{"compound": "rhombohedral calcium manganate", "space_group": "R-3, #148", "method": "PBEsol", "remark": "doubtful", "electron band mass [m0]": 6.02}
{"compound": "rhombohedral AlB4N5", "space_group": "R3m, #160", "method": "PBEsol", "electron band mass [m0]": 0.50}
{"compound": "trigonal Sn2HfS6", "space_group": "P-3m1, #164", "method": "PBE+D3(BJ)", "electron band mass [m0]": 0.52}
{"compound": "BaNiF4", "space_group": "Cmc21", "system": "+1.5% uniaxial strain along [100]", "method": "LAK", "remark": "doubtful", "electron band mass [m0]": 1.90}
{"compound": "trigonal Ca3SnI8", "space_group": "P3m1, #156", "method": "vdW-DF-cx", "electron band mass [m0]": 0.41}
{"compound": "orthorhombic Hf2ZrTiO8", "space_group": "C222, #21", "system": "biaxially strained by +3.6% in the (001) plane", "method": "PBE", "remark": "doubtful", "electron band mass [m0]": 1.05}
{"compound": "Zn2SeTe", "space_group": "P3m1", "method": "AM05", "electron band mass [m0]": 0.11}
{"compound": "rhombohedral GaBP2", "space_group": "R3m, #160", "method": "LDA", "remark": "doubtful: the gap is so narrow that the bands may be inverted", "electron band mass [m0]": 0.31}
{"compound": "monoclinic NaLi2Bi3S6", "space_group": "C2/m, #12", "system": "biaxially strained by +3% in the (010) plane", "method": "PBE+D4", "electron band mass [m0]": 0.25}
{"compound": "rutile hafnia", "space_group": "P42/mnm, #136", "system": "biaxially strained by -0.8% in the (001) plane", "method": "rSCAN", "electron band mass [m0]": 0.79}
{"compound": "hexagonal In2GaAlO6", "space_group": "P-6m2, #187", "method": "PBE", "electron band mass [m0]": 0.24}
{"compound": "orthorhombic NaMgHBr2", "space_group": "Pmmm, #47", "method": "PBE+U", "electron band mass [m0]": 0.37}
{"compound": "rhombohedral B2CS", "space_group": "R3m, #160", "method": "revPBE", "electron band mass [m0]": 0.37}
{"compound": "rhombohedral InSbSe3", "space_group": "R3m, #160", "system": "(0001) in-plane biaxial strain of +1.5%, no out-of-plane cell relaxation", "method": "PBEsol+D3", "electron band mass [m0]": 0.30}
{"compound": "WMoTe4", "space_group": "P-6m2", "method": "rev-vdW-DF2", "electron band mass [m0]": 0.46}
{"compound": "rhombohedral thallium bismuth sulfide", "space_group": "R-3m, #166", "method": "RPBE", "electron band mass [m0]": 0.20}